According to HSE06, InCd<sub>2</sub>LiTe<sub>4</sub> [I-4, tetragonal] has a calculated smallest direct band-gap energy E<sub>g</sub>,dir of 1.79 eV, a mass density of 5.22 g/cc and a formation energy with respect to competing phases of 1 meV per atom.

At the r2SCAN+rVV10 level, Zr<sub>2</sub>SiSe<sub>6</sub> [P2<sub>1</sub>/c, monoclinic] shows a calculated smallest direct band-gap energy E<sub>g</sub>,dir of 0.69 eV.

According to r2SCAN, KFeO<sub>2</sub> (potassium ferrite) [I-42d, tetragonal] has a calculated smallest direct band-gap energy E<sub>g</sub>,dir of 2.64 eV.

At the r2SCAN+U level, VAl<sub>2</sub>O<sub>4</sub> [P2<sub>1</sub>/m, monoclinic] shows a calculated smallest direct band-gap energy E<sub>g</sub>,dir of 0.85 eV.

At the HSE06 level, Mn<sub>2</sub>SiO<sub>6</sub> [Pbcn, orthorhombic] shows a calculated smallest direct band-gap energy E<sub>g</sub>,dir of 2.95 eV, a mass density of 5.07 g/cc and a formation energy with respect to competing phases of 107 meV per atom.

According to HSE06, La2CuTi4O12 [Cmmm] has a calculated smallest direct band-gap energy E<sub>g</sub>,dir of 2.61 eV, a mass density of 5.44 g/cc and a formation energy with respect to competing phases of 118 meV per atom.

At the HSE06 level, Cd4Zn7CoMo12O48 [C2] shows a calculated smallest direct band-gap energy E<sub>g</sub>,dir of 4.35 eV, a mass density of 1.78 g/cc and a formation energy with respect to competing phases of 11 meV per atom.

At the HSE06 level, CdPbCs<sub>2</sub>Se<sub>4</sub> [C2, monoclinic] shows a calculated smallest direct band-gap energy E<sub>g</sub>,dir of 2.01 eV.

According to HSE06, Au<sub>5</sub>RbFr<sub>4</sub> [I4/m, tetragonal] has a calculated smallest direct band-gap energy E<sub>g</sub>,dir of 2.19 eV and a calculated E<sub>gap</sub> with SO coupling of 2.11 eV.

At the HSEsol level, LiKCsSb [P-3m1, trigonal] shows a calculated smallest direct band-gap energy E<sub>g</sub>,dir of 1.14 eV, a calculated E<sub>gap</sub> with SO coupling of 0.96 eV, a mass density of 3.32 g/cc and a formation energy with respect to competing phases of 57 meV per atom.

According to r2SCAN, AgTiNS [Pmn21] has a calculated smallest direct band-gap energy E<sub>g</sub>,dir of 0.73 eV.

According to r2SCANh, Be7B2C3 [R3m] has a calculated smallest direct band-gap energy E<sub>g</sub>,dir of 3.42 eV and a mass density of 2.49 g/cc.